monoclinic BaF$_{6}$LiNi (Cc) by r2SCAN+U → local magnetic moment on Ni 0.91 μB
monoclinic AgBa$_{2}$NZn (P2$_{1}$/m) by r2SCAN+rVV10 → local magnetic moment on N 0.04 μB
orthorhombic Fe$_{3}$Pd$_{4}$Rh (Pmma) by r²SCAN → local magnetic moment on Rh 0.87 μB
trigonal Cl$_{9}$Cu$_{2}$PdRb$_{3}$ (P$\bar{3}$m1) by r²SCAN → local magnetic moment on Cu 0.25 μB, local magnetic moment on Pd -0.48 μB
trigonal BiNiO$_{8}$V$_{2}$ (P$\bar{3}$m1) by r2SCAN+U → local magnetic moment on Bi 0.08 μB, local magnetic moment on Ni 1.75 μB
trigonal Mg$_{2}$Rh$_{3}$Te (P$\bar{3}$m1) by r²SCAN → local magnetic moment on Te 0.05 μB
Cs3UI6 (P42/m) by r2SCAN+U → local magnetic moment on U 2.86 μB
monoclinic EuO$_{8}$P$_{2}$Rh (C2/m) by r²SCAN → local magnetic moment on Rh 0.14 μB
HfMnNi6 (P63/mmc) by r²SCAN → local magnetic moment on Hf -0.14 μB, local magnetic moment on Mn 3.68 μB
rhombohedral N$_{8}$Na$_{4}$NpTa$_{3}$ (R$\bar{3}$m) by r²SCAN → local magnetic moment on Np 1.71 μB, local magnetic moment on Ta 0.04 μB
V3Rh3Ir2 (Immm) by r²SCAN → local magnetic moment on Ir -0.06 μB
monoclinic O$_{8}$V$_{4}$Yb (P2$_{1}$/c) by r2SCAN+U → local magnetic moment on Yb -0.69 μB